First-principles data

Compound & Symmetry & Case & Theory & Remark & Result \\
\hline
CH3N(CH)CH3 adsorbed on Al/Cu-terminated θ-CuAl2(101) & - & - & r2SCAN+rVV10//rev-vdW-DF2 & the same calculation in rev-vdW-DF2 missed its lab check & ΔEf (vs. CH4(g), NH3(g), H2(g)) 3.19 eV \\
zincblende boron monophosphide & - & tungsten-on-boron substitution, charge state q = 0, spin S = 1/2, defect density 1×10²⁰ cm⁻³ & r2SCAN + T-matrix and Boltzmann transport & this method missed its lab check; leaves out scattering by the defect's spin or reorientation; rough, as its electronic state depends on the k-points; the force constants are rough; sensitive to a small gap between the defect's levels & mean defect-induced phonon scattering rate at 1.5 THz 2.1 ns⁻¹; mean defect-induced phonon scattering rate at 2 THz 12 ns⁻¹; mean defect-induced phonon scattering rate at 3 THz 1000 ns⁻¹; mean defect-induced phonon scattering rate at 4 THz 110 ns⁻¹; mean defect-induced phonon scattering rate at 6 THz 110 ns⁻¹; mean defect-induced phonon scattering rate at 8 THz 170 ns⁻¹ \\
O vacancy near the interface of amorphous SiO2 on rutile SnO2(101) & - & 1.9 Å into the rutile SnO2 from interface 1, total charge +1, reaction: H in the O vacancy → the vacancy + H on a nearby anion & r2SCAN + transition-state theory with a kT/h prefactor & one path at one site in one model; a route with other bond changes is lower; not checked against measurements & log10(kf/s⁻¹) with zero-point energy correction at 125 °C -11.2; log10(kf/s⁻¹) with zero-point energy correction at 400 °C -1.1; log10 kr (s⁻¹, ZPE-corrected, T = 125 °C) -12.4; log10 kr (s⁻¹, ZPE-corrected, T = 400 °C) -1.8 \\
Zn4SeS3 & P-43m, no. 215 & germanium-on-selenium substitution, chemically ordered alloy & HSE06 hybrid DFT & - & zero-phonon line for hole capture in charge state -1 1.76 eV; Franck–Condon relaxation energy on hole trapping by the -1 charge state 0.49 eV; mean energy of the phonons coupled to hole capture by a centre of charge -1 25 meV; lower bound on the Huang–Rhys factor S for hole capture in charge state -1 19.6; classical hole capture barrier from the configuration coordinate diagram (initial charge -1) 0.82 eV; peak emission energy Eem for hole capture at charge -1 (if radiative) 1.27 eV \\
dimerized Si(100)-(2×1) with one terminal Si-H bond per dimer atom & - & etch step (*Si)2(*SiH)Si• + PF5(g) → (*Si)2(*SiH)SiF + PF4(g) (the dangling bond taking F from PF5), in-plane cell area of 1.18 nm² & HSE06-D3(BJ)//r2SCAN+rVV10 & not checked against measurements; other bonds change too & reaction energy ΔEr (free reactants → free products) -0.18 eV; final-state energy relative to the separated reactants (products still adsorbed) -0.52 eV; desorption energy of the gas-phase product 0.35 eV \\
reaction Co(iPr-amd)2* → Co(iPr-amd)* + iPr-amd* on Co/Si-terminated CoSi(100) precovered with 1.9 N(CH3)2 per nm² & - & 1.56 nm² cell, iPr-amd: N,N'-diisopropylacetamidinate & optB88-vdW//rev-vdW-DF2 & the same calculation in rev-vdW-DF2 missed its lab check on clean surfaces' barriers; close to its periodic image, so may depend on the cell's size; the barrier may be far too high, as the path may not begin at the reactant's lowest pose; the surface itself rearranges; the layer rearranges into a higher form than its reference, and a lower one may exist; only an estimate, as no saddle converged & forward activation barrier from the adsorbed reactant 2.20 eV \\
clean monoclinic ZrO2(-111) surface & - & etch step *ZrBr + HBr(g) → *ZrBr-Br + H (on 1 O), where Br is shared with Zr (HBr splitting its H-Br bond; once the site has reacted with 1 HBr), cell area 1.33 nm² & rev-vdW-DF2//r2SCAN+rVV10 & not checked against measurements & ΔE_ads before reaction (negative if bound) -0.64 eV \\
the gas-phase dissociative electron attachment e⁻ + SeMe(NEt2) → SeMe + NEt2⁻ & - & - & CCSD(T)//ωB97X-D3(BJ) & not checked against measurements & thermodynamic threshold energy at 0 K 1.33 eV \\
α-quartz SiO2 & P3221 & Mg on Si's site next to Sn on Si's site, in its lowest form at each charge & r2SCAN meta-GGA & not checked against measurements & lowest principal value of the elastic dipole tensor for q = -2, EF = E_VBM (positive = expansive) 0.9 eV; middle principal elastic dipole moment at charge -2, Fermi level at VBM (sign convention: positive expands the crystal) 5.8 eV; most positive principal value of the elastic dipole tensor for charge state -2, Fermi level pinned at the VBM (positive for an expansive defect) 11.5 eV \\
an isolated pair of neutral Ti and Hf atoms & - & lowest electronic state found, head-on collision, by centre-of-mass energy & scalar-relativistic CCSD(T) & not checked against measurements; lacks spin-orbit coupling, which matters here & internuclear separation at closest approach for E = 10 eV 1.506 Å; internuclear separation at closest approach for E = 30 eV 1.305 Å \\
gas-phase dissociative ionization e⁻ + Si(tBu)Cl3 → Si(tBu)Cl2 + Cl⁺ + 2 e⁻ & - & - & CCSD(T)//ωB97X-D3(BJ) & not checked against measurements & thermodynamic threshold energy at 0 K 17.70 eV \\
amorphous HfO2 with 6.7 OH per nm² & - & C atom (in a molecule with no bond to the surface; bonded to 3 H and Si; one of 6 alike) of intact adsorbed SiMe3(NHSiMe3), coverage 0.84 per nm² & r2SCAN ΔSCF on r2SCAN+rVV10 geometries & its lab check passed, but had no case like this; one small patch, and a learned potential made the glass & C 1s core-level binding energy (CLBE, from the surface's pre-adsorption vacuum level, aligned to one measured peak) 288.76 eV \\